compound; symmetry; system; functional; remark; result
Cs8Li4Ga3AlAs8; C2, #5; (100) slab; HSE06, as a correction to r²SCAN+rVV10; -; "HSE06 depth of the valence band maximum below the vacuum level 1.39 eV; hybrid-functional (HSE06) electron affinity at the most stable facet -0.03 eV"
KAlTaO3F3; Ima2, #46; He_{i}; r²SCAN; in a cell of 18 atoms; "binding energy of a single interstitial He atom -0.14 eV; lattice volume expansion due to a single helium interstitial 2.8 Å³"
Ca4Au2Se3; P-3m1, #164; -; r²SCAN; -; ε_∞ (r2SCAN) 7.96
Mg3Hf4Co4Cu3Sb7; R3; (10-11) surface, no spin; r²SCAN; -; specific surface energy 1.42 J m⁻²
Rb4CdW2O6F6; R-3m, #166; -; HSE06; -; calculated band gap 4.78 eV
Sr6Ge2OS; P2_1/c, #14; -; HSEsol; -; calculated band gap 1.14 eV
CaAgTlIn; Pmma, #51; pair: In Tl; a learned potential; -; "minimum MLIP antisite pair formation energy (cells relaxed with the MLIP, not with DFT) -0.01 eV; machine-learned potential energy difference, lowest competing ordering minus the given structure, in cells relaxed by that potential and not by DFT (smallest cells, or any size if clearly below that structure) -4 meV atom⁻¹"
K2Ta3Ru8In2Sn5; P-4m2; -; r²SCAN+rVV10; -; "density 8.29 g cm⁻³; formation energy ΔE_cp relative to the most competing phases 61 meV atom⁻¹; E_coh 5.45 eV atom⁻¹; D(E_F) 0.34 per eV per atom"